Computed values

At the PBE0-D3(BJ)//ωB97X-D3(BJ) level, the dipolar dissociation (DD) channel e⁻ + CH2CN → H⁻ + [CHCN]⁺ + e⁻ (gas phase) (parent molecule: cyanomethyl radical) (remark: not checked against measurements) shows a thermochemical threshold energy at 0 K of 14.45 eV.
At the B2GP-PLYP-D3(BJ)//ωB97X-D3(BJ) level, the gas-phase dissociative ionization e⁻ + BCl3(NHMe2) → BCl3⁺ + HNMe2 + 2 e⁻ (remark: not checked against measurements) shows a thermochemical threshold energy at 0 K of 12.76 eV.
According to B2GP-PLYP-D3(BJ)//ωB97X-D3(BJ), the gas-phase ion-pair formation e⁻ + Sn(SiCl3)Cl3 → SnCl3⁻ + SiCl3⁺ + e⁻ (remark: not checked against measurements) has a thermochemical threshold energy at 0 K of 6.36 eV.
At the r²SCAN-D4//ωB97X-D3(BJ) level, the gas-phase EI fragmentation TaClBr2 + e⁻ → [TaClBr]⁺ + Br + 2e⁻ (remark: not checked against measurements; a ground state's spin is unsure) shows a thermochemical threshold energy at 0 K of 11.77 eV.
According to B2GP-PLYP-D3(BJ)//ωB97X-D3(BJ), the electron-attachment-induced cleavage of vapor-phase TiHCl3 into neutral TiHCl2 and the atomic chlorine anion (remark: not checked against measurements) has a thermochemical threshold energy at 0 K of 0.77 eV.
At the B2GP-PLYP-D3(BJ)//ωB97X-D3(BJ) level, the gas-phase ion-pair formation e⁻ + SiClBrI2 → SiClI2⁺ + Br⁻ + e⁻ (remark: not checked against measurements) shows a thermochemical threshold energy at 0 K of 7.75 eV.
At the r²SCAN-D4//ωB97X-D3(BJ) level, the gas-phase dissociative ionization e⁻ + NbO2Br → NbO2 + Br⁺ + 2 e⁻ (remark: not checked against measurements) shows a thermochemical threshold energy at 0 K of 15.93 eV.
According to r²SCAN-D4//ωB97X-D3(BJ), the gas-phase dissociative electron attachment e⁻ + Ta(tBu)F4 → Ta(tBu)F3⁻ + F (remark: not checked against measurements) has a thermochemical threshold energy at 0 K of 5.27 eV.
According to B2GP-PLYP-D3(BJ)//ωB97X-D3(BJ), the gas-phase dissociative electron attachment e⁻ + InH2F → InH2⁻ + F (remark: not checked against measurements) has a thermochemical threshold energy at 0 K of 3.75 eV.
According to CCSD(T)//ωB97X-D3(BJ), the gas-phase dissociative electron attachment e⁻ + Ir(NH2)3 → Ir(NH2)2 + NH2⁻ (remark: not checked against measurements; includes a large, rough spin-orbit shift) has a thermochemical threshold energy at 0 K of 2.63 eV.
At the CCSD(T)//ωB97X-D3(BJ) level, the gas-phase dissociative ionization e⁻ + GeH3(SiMe3) → GeH2(SiMe3)⁺ + H + 2 e⁻ (remark: not checked against measurements) shows a thermochemical threshold energy at 0 K of 10.44 eV.
According to CCSD(T)//ωB97X-D3(BJ), dissociative electron attachment to gas-phase InF(OH)2 yielding In(OH)2⁻ + F (remark: not checked against measurements) has a thermochemical threshold energy at 0 K of 2.19 eV.
According to PBE0-D3(BJ)//ωB97X-D3(BJ), the gas-phase dissociative ionization e⁻ + SnCl2(SMe2) → SnCl(SMe2)⁺ + Cl + 2 e⁻ (remark: not checked against measurements) has a thermochemical threshold energy at 0 K of 10.18 eV.
At the B2GP-PLYP-D3(BJ)//ωB97X-D3(BJ) level, the gas-phase dissociative ionization e⁻ + AsMe2(NHMe) → AsMe(NHMe)⁺ + CH3 + 2 e⁻ (remark: not checked against measurements) shows a thermochemical threshold energy at 0 K of 9.02 eV.
At the r²SCAN-D4//ωB97X-D3(BJ) level, the dipolar dissociation (DD) channel e⁻ + GeH2(OH)2 → H⁻ + [GeH(OH)2]⁺ + e⁻ (gas phase) (remark: not checked against measurements) shows a thermochemical threshold energy at 0 K of 10.23 eV.
At the r²SCAN-D4//ωB97X-D3(BJ) level, the electron-attachment-induced cleavage of vapor-phase AgCl(N2) into neutral Ag(N2) and the atomic chlorine anion (remark: not checked against measurements; a ligand is only loosely held, with no true bond) shows a thermochemical threshold energy at 0 K of 0.28 eV.
According to ωB97M-V//ωB97X-D3(BJ), the gas-phase ion-pair formation e⁻ + Ru(Me-amd)(CO)2 → Ru(Me-amd)(CO)⁻ + CO⁺ + e⁻ (Me-amd: N,N'-dimethylacetamidinato) (remark: not checked against measurements) has a thermochemical threshold energy at 0 K of 15.43 eV.
According to PBE0-D3(BJ)//ωB97X-D3(BJ), the gas-phase dissociative ionization e⁻ + SnMe3(OCH2CF3) → SnMe2(OCH2CF3) + CH3⁺ + 2 e⁻ (remark: not checked against measurements) has a thermochemical threshold energy at 0 K of 12.85 eV.
At the B2GP-PLYP-D3(BJ)//ωB97X-D3(BJ) level, the gas-phase dissociative ionization e⁻ + Mo(C4H6)(CO)4 → Mo(C4H6)(CO)3⁺ + CO + 2 e⁻ (ligand: butadiene) (remark: not checked against measurements) shows a thermochemical threshold energy at 0 K of 9.04 eV.
According to ωB97M-V//ωB97X-D3(BJ), the gas-phase electron-impact dissociative ionization IrOCl4 + e⁻ → O⁺ + IrCl4 + 2e⁻ (remark: not checked against measurements) has a thermochemical threshold energy at 0 K of 16.66 eV.
At the ωB97M-V//ωB97X-D3(BJ) level, the gas-phase dissociative ionization e⁻ + Cu(OH)(Me-amd) → Cu(OH)⁺ + Me-amd + 2 e⁻ (Me-amd: N,N'-dimethylacetamidinato) (remark: not checked against measurements) shows a thermochemical threshold energy at 0 K of 11.87 eV.
According to ωB97M-V//ωB97X-D3(BJ), the gas-phase EI fragmentation CHF2CF2CHF2 + e⁻ → [CHF2CF2CHF]⁺ + F + 2e⁻ (parent molecule: 1,1,2,2,3,3-hexafluoropropane) has a thermochemical threshold energy at 0 K of 14.11 eV.
According to ωB97M-V//ωB97X-D3(BJ), electron ionization of gaseous GaCl2(OH2) with neutral loss of GaCl2 to leave H2O⁺ and 2 free electrons (remark: not checked against measurements) has a thermochemical threshold energy at 0 K of 13.07 eV.
According to ωB97M-V//ωB97X-D3(BJ), the gas-phase dissociative ionization e⁻ + GeH(OMe) → GeH⁺ + OCH3 + 2 e⁻ (remark: not checked against measurements) has a thermochemical threshold energy at 0 K of 11.40 eV.